DFT results

Calculations on trigonal Al1 C1 Hf1 Ta1 (P$\bar{3}$m1, No. 164) (P$\bar{3}$m1 ordered phase, 0% dissimilar pairs) with DFT (r2SCAN) yield a lattice constant a of 3.164 Å, a lattice constant c of 14.13 Å, a density of 10.80 g/cm³ and a mean distance to the nearest neighbour of 2.378 Å.

Calculations on Hg2STe (P3m1) (+2% uniaxial strain along [0001]) with DFT (PBEsol) yield a lattice constant a of 4.352 Å, a lattice constant c of 7.348 Å, a density of 7.726 g/cm³, a mean distance to the nearest neighbour of 2.626 Å, a shortest distance from Te to its first shell of neighbours of 2.780 Å and a longest distance from Te to its first shell of neighbours of 2.829 Å.

With DFT (PBEsol), we obtain for Ni3AuCu2Sn2 (Pm) a lattice constant a of 5.355 Å, a lattice constant b of 4.314 Å, a lattice constant c of 5.386 Å, a density of 11.05 g/cm³, a mean distance to the nearest neighbour of 2.573 Å and a β of the conventional cell of 117.1 °.

Calculations on monoclinic Se5 Te1 (C2, No. 5) (+1.5% isotropic strain within the (010) plane) with DFT (PBEsol) yield a lattice constant a of 12.83 Å, a lattice constant b of 4.011 Å, a lattice constant c of 7.218 Å, a density of 5.612 g/cm³, a mean distance to the nearest neighbour of 2.490 Å and a shortest distance from Se to its first shell of neighbours of 2.444 Å.